{"compound": "Ca2Au2Bi", "space_group": "P4/mbm", "method": "r2SCAN+rVV10", "N(E_F) [per eV per atom]": 0.31}
{"compound": "LaInO3", "space_group": "P21/m, No. 11", "method": "r²SCAN", "average Bader volume of La [Å3]": 19.0, "average Bader volume of In [Å3]": 14.9, "average Bader volume of O [Å3]": 15.9}
{"compound": "ScMgGaSn", "space_group": "Pmmm, No. 47", "method": "r²SCAN", "C_abs/V of a small sphere in water (400–700 nm) [μm²/μm³]": 15, "C_abs/V of a small sphere in water (700–1350 nm) [μm²/μm³]": 4.9}
{"compound": "RhIrBi6", "space_group": "P-1", "method": "r2SCAN+rVV10", "cell volume per atom [Å3/atom]": 27.0}